According to DD-PBE0 on HSE06 geometries, the lithium-vacancy pair (Li_Al–Vac_N) in wurtzite aluminium nitride (charge -2, spin 1/2, about Cs symmetry, nucleus: N with 4 Al at 1.88 to 1.90 Å, 1.9 Å from the atom with the most spin) (remark: the sign means little, as η is near 1) has a ¹⁴N nuclear quadrupole coupling constant of 0.10 MHz.
At the r2SCAN on HSE06 geometries level, Si on B's site next to a vacancy of N in BN in F-43m (charge 0, spin 1, about C3v symmetry, nucleus: N with 4 B at 1.56 to 1.58 Å, 3.39 Å from the atom with the most spin, mean of 3 alike) (remark: the sign means little, as η is near 1) shows a ¹⁴N nuclear quadrupole coupling constant of 0.30 MHz.
According to r2SCAN on HSE06 geometries, substitutional bismuth on the silicon site (Bi_Si) in beta-trisilicon tetranitride in P63/m, no. 176 (charge 0, spin 1/2, about Cs symmetry, nucleus: N with 2 Si at 1.68 to 1.69 Å and 1 Bi at 2.09 Å, 3.48 Å from the atom with the most spin) (remark: this charge is never the stable one) has a ¹⁴N nuclear quadrupole coupling constant of -2.60 MHz and a ∫(ρ↑ − ρ↓) dV over the atom's Voronoi cell of 0.145 electrons.